Computed values

Hf3Ti4N7 (R-3m)
functional: GAM
remark: doubtful: it includes the strain energy of another functional's geometry
E_f: -1.00 eV atom⁻¹

In5Ga3As8 (Pm), neutral In vacancy (site 4 of 5), 32-atom cell, from the pure elements
functional: PBEsol
remark: doubtful
E_f: 3.09 eV

hafnium tantalum selenide Hf₃TaSe₈, neutral missing selenium atom (site 1 of 4) in a sheet, 36-atom cell
functional: HSE06
remark: doubtful
vacuum work function: 4.77 eV

YNiIn intermetallic (P6̄2m, no. 189), (101̄0) facet, 6.4 Å film
functional: r2SCAN
mean nearest-neighbour distance: 2.710 Å
height difference between the highest and lowest nuclei in the film: 4.863 Å
min. internuclear distance: 2.606 Å

calcium iridium aluminum silicide CaIrAl₄Si₂ (P4/mmm, no. 123), magnesium substitutional on calcium, 1 in 4
functional: r2SCAN
substitution energy: 2.20 eV

PtS₂ (platinum disulfide) (Fd3̄m, no. 227), (001) facet, 12.5 Å film
functional: HLE17
conduction band minimum below the vacuum level: 6.67 eV

RaCd2P2 (I4/mmm)
functional: sX-LDA
CBM effective mass: 0.29 m₀

Sn₂GeSe₃(112̄0) surface (P3m1, no. 156), 4.1 Å film
functional: HISS
ionization potential (IP): 5.37 eV

cobalt palladium antimonide CoPdSb₂ (P3̄m1, no. 164), (101̄0) facet, 6.8 Å film
functional: HSE06
calculated Eg: 0.00 eV

BiSbSe2Te (R3m), sheet, 2 layers
functional: rev-vdW-DF2
ionization potential (IP): 5.56 eV

ordered PdIn₀.₅Al₀.₅(110) surface (P4/mmm, no. 123), 8.6 Å film
functional: r2SCAN
γ_surf: 1.10 J m⁻²

YbCu₂ intermetallic (P6₃/mmc, no. 194)
functional: r2SCAN
remark: doubtful: the average over energy may be far from the value at the Fermi level itself, and can even change the other way
near-Fermi-level density of states (DOS, window half-width ≈ 0.4 eV): 2.748 states/eV per atom